r2SCAN meta-GGA gives a freestanding 2.87-nm-thick (100)-oriented thin film of NiSi2 (nickel silicide) [Fm-3m] (21-layer slab, Si-terminated on both sides) (remark: this method missed its lab check on elements' work functions) a work function of 4.85 eV. r2SCAN meta-GGA gives a freestanding 0.91-nm-thick (111)-oriented thin film of Mo [Im-3m] (10-layer slab) (remark: this method missed its lab check on elements' work functions) a work function of 3.92 eV. rev-vdW-DF2 gives an adlayer of CH3CH(CH2)CH3 on Al-terminated RuAl(100) (1.07 nm² cell) (remark: at best metastable in rev-vdW-DF2; a forced packing, past saturation) a work function (7.4 per nm²) of 4.25 eV and a mean Bader charge per adsorbate (7.4 per nm²) of -0.74 e. rev-vdW-DF2 gives Si-terminated IrSi(011) bearing a NO adlayer (axes b < a < c) (slab cell with a surface area of 1.57 nm²) (remark: the surface itself rearranges) a work function (6.4 per nm²) of 6.21 eV, a mean Bader charge per adsorbate (6.4 per nm²) of -1.32 e, a work function (7.6 per nm²) of 6.29 eV and a mean Bader charge per adsorbate (7.6 per nm²) of -1.26 e. RPBE//r²SCAN+rVV10 predicts that initially bare Al(110), after adsorbing 4.4 F per nm² (0.90 nm² cell) (remark: a rebuilt layer, which a real surface needn't reach; r2SCAN+rVV10 missed its lab check on level shifts) has a work function of 4.80 eV and a change in work function from the unmodified surface of 0.78 eV. RPBE on rescaled r²SCAN geometries predicts that a free-standing 0.41 nm thick (110) film of RuSi [Pm-3m] (2 atomic layers) (remark: this method missed its lab check on elements' work functions) has a work function of 4.61 eV. r²SCAN+rVV10 gives pseudomorphic Co on Mo(100) (2 monolayers) (remark: the slab's magnetism may be an artefact) a work function of 4.26 eV, a shortest distance from the first layer to substrate Mo of 2.66 Å, a Bader charge per atom of the first layer of -0.21 e, a magnitude of the top layer's Hirshfeld spin moment per atom of 2.01 μB and a top layer's d-band centre relative to the Fermi level of -1.93 eV. RPBE on rescaled r²SCAN geometries gives a freestanding 0.78-nm-thick (001)-oriented thin film of MoSi2 (molybdenum silicide) [I4/mmm] (6-atomic-layer slab, Si-terminated on both sides, unrelaxed spacing of 1.29 Å to the subsurface Mo layer, ordered H adlayer of 9.7 atoms/nm² on the top surface) (remark: this method missed its lab check on elements' work functions) a work function (mean of the top and bottom faces) of 4.52 eV. r²SCAN+rVV10 predicts that pseudomorphic Ta on Au(111) (2 monolayers) has a work function of 5.07 eV, a shortest distance from the first layer to substrate Au of 2.85 Å, a Bader charge per atom of the first layer of 0.47 e, a magnitude of the top layer's Hirshfeld spin moment per atom of 0.00 μB and a top layer's d-band centre relative to the Fermi level of 1.21 eV. rev-vdW-DF2 gives Si/Ti-terminated Ti5Si3(0001) with an adlayer of F atoms (slab cell with a surface area of 1.44 nm²) (remark: the surface itself rearranges) a work function (14.6 per nm²) of 6.14 eV and a mean Bader charge per adsorbate (14.6 per nm²) of -0.78 e. RPBE on rescaled r²SCAN geometries predicts that a free-standing [100] nanowire (d = 0.59 nm) of TiN (titanium nitride) [Fm-3m] (modeled as a periodic Ti6N6 cell of 12 atoms) (remark: this method missed its lab check on elements' work functions) has a work function of 2.60 eV. PBEsol on rescaled r²SCAN geometries gives a freestanding 1.05-nm-thick (100)-oriented thin film of intermetallic IrAl [Pm-3m] (7-layer slab, Al-terminated on both sides) (remark: this method missed its lab check on elements' work functions) a work function of 4.34 eV. rev-vdW-DF2 gives an adlayer of acac on Cu(111) (0.9 nm² cell, acac: acetylacetonate) a work function (4.4 per nm²) of 3.51 eV, a mean Bader charge per adsorbate (4.4 per nm²) of -0.68 e, a work function (5.5 per nm²) of 4.73 eV and a mean Bader charge per adsorbate (5.5 per nm²) of -0.59 e. r²SCAN+rVV10 gives pseudomorphic V/Pd(110) (1 monolayer) (remark: the slab's magnetism may be an artefact) a work function of 3.86 eV, a shortest distance from the first layer to substrate Pd of 2.52 Å, a Bader charge per atom of the first layer of 0.88 e, a magnitude of the top layer's Hirshfeld spin moment per atom of 2.53 μB and a top layer's d-band centre relative to the Fermi level of 0.58 eV. r2SCAN meta-GGA predicts that a freestanding 0.51-nm-thick (111)-oriented thin film of CoSi2 (cobalt silicide) [Fm-3m] (5 atomic layers, symmetric Si termination, as-cut d_12 = 1.53 Å to the subsurface Si layer) (remark: this method missed its lab check on elements' work functions) has a work function of 5.71 eV. rev-vdW-DF2 gives a layer of C adatoms on ScSi(010) with Sc/Si termination (c < a < b setting) (slab cell with a surface area of 1.16 nm²) (remark: the surface itself rearranges; lies above a mixture of thinner and denser layers in rev-vdW-DF2) a work function (6.9 per nm²) of 3.74 eV, a mean Bader charge per adsorbate (6.9 per nm²) of -2.22 e, a work function (8.6 per nm²) of 3.44 eV and a mean Bader charge per adsorbate (8.6 per nm²) of -2.30 e.